Computed values

Compound & Symmetry & System & Theory & Result \\
\hline
ZrGeTe & #129 & - & r²SCAN & energy relative to competing phases -49 meV atom⁻¹; density of states at the Fermi level 0.22 per eV per atom \\
YFe2Ge2 & I4/mmm & - & r²SCAN & volume 16.7 Å^3/atom \\
Au3Bi5Sb & #157 & - & r2SCAN+rVV10 & magnetization M 0.00 μ_B/atom \\
HoCuP2 & P4/nmm & - & r²SCAN & volume 16.6 Å^3/atom \\
Be4P6N12Se & #217 & - & r²SCAN & formation energy per atom -0.88 eV atom⁻¹ \\
YWN3 & #161 & - & r²SCAN & magnetization M 0.00 μ_B/atom \\
Zr2Ga3Sn & Pmma & - & r²SCAN & volume 19.1 Å^3/atom \\
alpha-hafnium nitride iodide & - & - & HSE & computed bandgap energy 2.63 eV \\
RbAcMo2O8 & #12 & - & r²SCAN & computed bandgap energy 4.43 eV \\
Zr5Ga2Si & #140 & - & r²SCAN & magnetization M 0.20 μ_B/atom \\
cubic strontium hafnium oxide & - & - & r²SCAN & magnetization M 0.00 μ_B/atom \\
face-centered cubic metallic silver & - & no spin & r2SCAN+rVV10 & formation energy per atom 0.00 eV atom⁻¹ \\